Formula	Case	Theory	Remark	Result
Sc-doped polar orthorhombic Hf0.5Zr0.5O2 (Pca2₁) with Sc on 6.25% of cation sites and charge-compensating vacancies on 1.56% of O sites	Hf15Zr15Sc2O63 SQS supercell, one configuration, matched to the polar phase's (001) plane at -2% biaxial strain, own lowest-energy orientation	DFT (LDA)	not checked against measurements	computed band gap (counting any defect levels) 3.47 eV
tetragonal (P42/nmc) ZrO2 doped with Sc on 6.25% of the cation sites, with compensating vacancies on 1.56% and uncompensated vacancies on 1.56% of the O sites	0 GPa, Zr30Sc2O62 quasirandom supercell, single configuration	HSE06 on r²SCAN+rVV10 geometries	not checked against measurements	computed band gap (counting any defect levels) 2.09 eV
wurtzite GaN alloyed with B at 16.7% of the cation sites	(0001) film, +1% biaxial strain, one Ga40B8N48 SQS	r²SCAN+rVV10	the same calculation in HSE06 missed its lab check	computed band gap (counting any defect levels) 2.76 eV
monoclinic (P21/c) HfO2 with Ti on 6.25% of the cation sites	clamped to the polar phase's (001) plane at 0% biaxial strain, in its own lowest orientation, one quasi-random Hf30Ti2O64 cell	DFT (LDA)	not checked against measurements	computed band gap (counting any defect levels) 3.07 eV
antipolar orthorhombic (Pbca) Hf0.5Zr0.5O2 with Nb on 12.5% of the cation sites and charge-compensating vacancies on 3.12% of the cation sites	0 GPa, Zr14Hf13Nb4O64 quasirandom supercell, single configuration	HSE06 on r²SCAN+rVV10 geometries	not checked against measurements	computed band gap (counting any defect levels) 4.35 eV
polar orthorhombic (Pca21) ZrO2 with Lu on 6.25% of the cation sites and Ta on 6.25% of the cation sites	stress-free, one quasi-random Zr28Lu2Ta2O64 cell	HSE06 on r²SCAN+rVV10 geometries	not checked against measurements	computed band gap (counting any defect levels) 5.27 eV
Al:HfO2 (polar Pca2_1, 12.5% cation substitution, dopants clustered on adjacent sites, compensating vacancies on 3.12% of O sites)	uniform switching with interconversion of polar and spacer layers, Hf28Al4O62 supercell, no external stress	HSE06 on r²SCAN+rVV10 geometries	-	computed band gap (at the transition state) 5.41 eV
tetragonal (P42/nmc) phase of Hf0.5Zr0.5O2 doped with Ga on 6.25% of cation sites, with 1.56% of the O sites vacant for charge compensation	Hf15Zr15Ga2O63 SQS supercell, one configuration, matched to the polar phase's (001) plane at -3% biaxial strain, own lowest-energy orientation	DFT-r2SCAN	not checked against measurements; the tetragonal cell is distorted, and is tetragonal only on average	computed band gap (counting any defect levels) 4.55 eV